Formula & Symmetry & Case & Method & Atomic volume [Å^3/atom] \\
\hline
CoAu5 & P4/mmm & +1.5% biaxial strain in the (001) plane & MACE-MPA-0 (machine-learned potential) & 17.1 \\
monoclinic AsGeHgPSn & Pm & - & DFT-HSE06 & 25.2 \\